Q: What does r2SCAN, with a whole hole give for triclinic Al9O14NF2 (space group P-1, No. 2) (element: N, hole: whole)?
A: The first-inflection energy of the nitrogen K absorption edge with a full 1s core hole is 400.8 eV, the N K-edge first-peak energy with a full core hole is 401.2 eV, the cross-section σ at the first nitrogen K-edge NEXAFS peak with a full 1s hole is 7.130 Mb and the position of the nitrogen K-edge absorption maximum in the full core-hole (FCH) approximation is 401.2 eV.